With LAK on r2SCAN geometries, we obtain for an H atom (neighbours Ga at 1.83 Å (which has 4 O), In at 1.87 Å (4 O), Zn at 2.03 Å (4 O); nearest O at 2.40 and 2.62 Å) at an O vacancy holding one H (charge +1; as H on metal; the missing O was bonded to 1 In, 1 Ga and 2 Zn; nearest metals Ga at 1.8 Å, Zn at 2.0 Å, In at 2.1 Å, Zn at 2.7 Å and Zn at 3.0 Å) in non-crystalline In–Ga–Zn oxide with [In]:[Ga]:[Zn] = 5:1:6 (remark: such values missed their lab check, which had only other elements; a learned potential made the glass) a ²H NMR quadrupolar coupling parameter C_Q of 0.052 MHz and an electric-field-gradient (EFG) asymmetry η of 0.53. With DFT-r2SCAN, we obtain for an H atom (of a hydroxyl; nearest O at 0.990 and 1.81 Å; its O has Ga at 1.94 Å (which has 4 O), Zn at 2.07 Å (4 O), Zn at 2.44 Å (5 O)) at interstitial H (charge -1; as a hydroxyl; nearest metals Ga at 2.4 Å, Ga at 2.5 Å, Zn at 2.5 Å, Zn at 3.2 Å and In at 3.4 Å) in amorphous InGaZnO4 of low density (4.75 g/cm³) (remark: such values missed their lab check, which had only other elements; a learned potential made the glass; metals trap two of the electrons, and in HSE06 such forms are almost never as stable as charge +1; includes a lasting rearrangement of the glass) a ²H NMR quadrupolar coupling parameter C_Q of 0.223 MHz and an electric-field-gradient (EFG) asymmetry η of 0.04.